Computed values

At the MACE-MPA-0 (machine-learned potential) level, the (10-10) face of Al5Si (P-62m, #189) (thickness t = 8.4 Å) shows a surface energy of 0.84 J/m2.
According to HSE06, the (110) face of Ti2Ni2GeSi (Pmc2_1, #26) (thickness t = 9.7 Å) has a work function of 5.15 eV.
According to SevenNet-l3i5 (machine-learned potential), the (001) surface of NaRuPb2O6 (P21/c) (12.1 Å film) has a surface energy of 0.39 J/m2.
According to r²SCAN, P(Zn) in perovskite ZnGeO3 (Pnma, #62) (doped with 12.5% phosphorus) has a lattice constant a of 5.187 Å, a lattice constant b of 7.360 Å, a lattice constant c of 5.021 Å, a mean distance from the doped site to its 4 nearest neighbours of 1.938 Å and a change in volume per atom of 3.389 %.
At the PBEsol level, ScZnSn (Pnma, #62) shows a volume of 19.6 Å³/atom.
At the r²SCAN level, Mg3Ta6O11 (P-3m1, #164) shows a lattice constant a of 6.043 Å and a lattice constant c of 7.466 Å.
According to r2SCAN+SOC, the (100) face of PdAu2Al6 (Immm, #71) (thickness t = 8.5 Å) has a work function of 4.48 eV.
According to r²SCAN, the (001) face of ZrP2O7 (Pnnm, #58) (thickness t = 10.9 Å) has an ionization energy of 8.42 eV.
At the r²SCAN level, v(Ca)× (16-fold site) in Ca3Pt6B2Si (C2/m, #12) (36-site supercell) shows a density of states within about 0.4 eV of the Fermi level of 0.307 states/eV per atom.
According to PBEsol, the (001) face of Pd6Au3In2Sb (Immm, #71) (thickness t = 6.4 Å) has a surface energy of 1.32 J/m2.
At the PBEsol level, In(Sn) (site 3 of 3) in Pb5Sn3S4Se4 (Pmm2, #25) (1 out of 6) shows a substitution energy of 0.23 eV.
According to r2SCAN+D3(BJ), the (010) face of In3Ga2As3Sb2 (Imm2, #44) (thickness t = 4.3 Å) (remark: doubtful: it includes the strain energy of another functional's geometry) has a surface energy of 0.55 J/m2.
According to r2SCAN+SOC, TiPdSi (P-62m) has a density of states within about 0.4 eV of the Fermi level of 0.571 states/eV per atom.
At the LDA level, the (110) surface of LaYAg2 (Fm-3m) (13.0 Å film) shows a density of states within about 0.2 eV of the Fermi level of 1.075 states/eV per atom.
At the HSE06+D3 level, a 2D form of HfW2O8 (P-3m1, #164) (3-layer stack) shows a calculated band gap of 5.25 eV.
At the r²SCAN level, the (100) face of AgCd2GaSe4 (I-42m, #121) (thickness t = 15.0 Å) shows an ionization energy of 6.12 eV.
According to PBEsol, Mg(Li) in LiCaSi2 (Pnma, #62) (doped with 12.5% magnesium) has a density of states within about 0.4 eV of the Fermi level of 0.273 states/eV per atom.
According to r²SCAN, Zr3Nb2N5 (C2/m, #12) has an energy of formation of -1.63 eV/atom.
At the HSE06 level, a neutral Zn vacancy (site 4 of 5) in Cd2HgZn5S8 (P1) (32-atom cell) shows a calculated widest gap near the Fermi level of 2.405 eV and a calculated gap between filled and empty levels of 0.000 eV.
At the vdW-DF level, HfZrPt2AlBi (I-4, #82) (remark: doubtful: it includes the strain energy of another functional's geometry) shows an energy of formation of -0.83 eV/atom.
At the r²SCAN level, TiPd2 (I4/mmm, #139) shows a lattice constant a of 3.248 Å and a lattice constant c of 8.661 Å. As measured, TiPd2 (I4/mmm) has a = 3.24, c = 8.48 Å (MoSi2 type).
At the r2SCAN+SOC level, Hf3Zr3CN3 (P1, #1) shows a density of states within about 0.4 eV of the Fermi level of 0.511 states/eV per atom.
According to MS1, the (11-20) face of RbGaPH (P3m1, #156) (thickness t = 3.9 Å) has an ionization energy of 3.53 eV.
According to r²SCAN, Hg(Al) (8-fold site) in Rh2PdAl3 (P4/mmm, #123) (doped with 8.33% mercury) has a density of states within about 0.4 eV of the Fermi level of 0.356 states/eV per atom.
At the HSEsol level, a neutral Cr vacancy in Ta4WCr (P4/mmm) (24-atom cell) shows a density of states within about 0.4 eV of the Fermi level of 0.787 states/eV per atom.
At the r²SCAN level, Hg(In) in BaInCrF6 (P3m1, #156) (1 out of 6) shows a largest spin moment on one atom of 2.535 μB.
At the N12 level, the (311) face of damiaoite (PtIn2) (thickness t = 3.8 Å) shows a density of states within about 0.2 eV of the Fermi level of 0.725 states/eV per atom.
According to rMGGAC, a 2D form of In2S2Se (R-3m, #166) (1L) (remark: doubtful: the run may have ended in a false, metastable or unconverged electronic or spin state) has a mean electron mass of 0.25 m_e.
At the HISS+SOC level, a 2D form of Ca2PbBr6 (C2/m, #12) (2-layer stack) shows an ionization energy of 7.93 eV.
At the MS1 level, Pb(Ru) in B2 RuAl (Pm-3m, #221) (1 out of 16) (remark: doubtful: it includes the strain energy of another functional's geometry) shows a substitution energy of 2.03 eV.
At the vdW-DF-C09 level, the (010) face of PtNi2Cu3 (Cm, #8) (thickness t = 7.8 Å) (remark: doubtful: it includes the strain energy of another functional's geometry) shows a surface energy of 2.74 J/m2.
At the r²SCAN level, PtPdSi2 (P2_1/m, #11) shows a lattice constant a of 5.580 Å, a lattice constant b of 3.560 Å, a lattice constant c of 6.024 Å, a density of 9.927 g/cm³, a mean distance to the nearest neighbour of 2.427 Å and a β of the conventional cell of 90.19 °.